Calculated properties

| Formula | Symmetry | Method | Volume per atom [Å^3/atom] |
|---|---|---|---|
| Ca2TlIO6 | R3 | r²SCAN | 15 |
| HfSr2Se4 | I4/mmm | r2SCAN+SOC | 29 |